Formula  Symmetry  System  Method  Remark  Result
MnNi$_2$Zn  #123  neutral Ni vacancy, 32-atom simulation cell  r²SCAN  -  mean outward shift of the defect site's first shell of neighbours -0.018 Å; largest shift of a host atom 0.066 Å
InGaAlSb$_3$  #38  -  PBEsol+D3(BJ)  -  density of states within about 0.4 eV of the Fermi level 0.366 states/eV per atom
CsKNiC4N4  C2/c  neutral K vacancy, 44-atom cell  HSE03  -  calculated widest gap near the Fermi level 3.805 eV; net spin moment of the cell 1 μB; largest spin moment on one atom 0.474 μB
V$_{12}$Pt$_3$As  #47  neutral vanadium vacancy (site 4 of 5), 32-atom simulation cell  GGA-PBEsol  -  density of states within about 0.4 eV of the Fermi level 1.129 states/eV per atom
CrCo$_5$As  #123  Rh-for-Co substitution (12-fold site), 1 in every 20 substituted  GGA-PBEsol  -  density of states within about 0.4 eV of the Fermi level 1.043 states/eV per atom; spin polarisation near the Fermi level -17.32 %; net spin moment of the cell 4.125 μB; largest spin moment on one atom 0.744 μB
WSSe  #58  2D sheet, 1L nanosheet  rev-vdW-DF2  -  electron affinity 3.80 eV
Mn$_3$FeAl$_4$  #123  -  PBEsol+DMFT  -  largest lasting moment of a d shell in the paramagnet 2.104 μB; largest instantaneous moment of a d shell 2.651 μB
Sc$_2$PdSi$_2$(100)  #127  9.5 Å thick  HSE  -  density of states within about 0.2 eV of the Fermi level 0.451 states/eV per atom
Hf$_4$NO  #2  neutral Hf vacancy (next to 1 N and 2 O), 36-atom simulation cell  r²SCAN  -  density of states within about 0.4 eV of the Fermi level 0.475 states/eV per atom
silver indium ditelluride (AgInTe$_2$)  #122  Y-for-Ag substitution, 1 in every 8 substituted  vdW-DF2  doubtful  substitution energy -1.48 eV
Sc4P2SeS  C2/c  -  PET-OMAD-S (machine-learned potential)  -  shear modulus (Hill average) 62.59 GPa; Young's modulus (Hill average) 154.1 GPa; highest zone-centre vibration of the computed cell 365.8 cm⁻¹; energy of mixing from Sc2PSe and Sc2PS in the Pmmn structure 2.852 meV/atom; Poisson's ratio (Hill average) 0.231; longitudinal speed of sound in a polycrystal 6.668 km/s
InGa$_4$ScN$_6$  #25  -  GFN1-xTB (tight binding)  -  volume 12.6 Å³/atom
Pd6SnTe2  I4mm  (100) surface, 8.0 Å film  HSE  -  calculated band gap 0.00 eV
Ir4Al  -  (100) film, about 9 Å thick ({310} on the underlying cubic axes)  HSE12s  -  calculated band gap 0.00 eV
Ba$_4$SbSe$_2$Br  #139  neutral Sb interstitial, 32-atom simulation cell  HSE  -  calculated widest gap near the Fermi level 0.413 eV; calculated gap between filled and empty levels 0.000 eV
TaRu3  P63/mmc  -  r²SCAN  -  volume 14.5 Å³/atom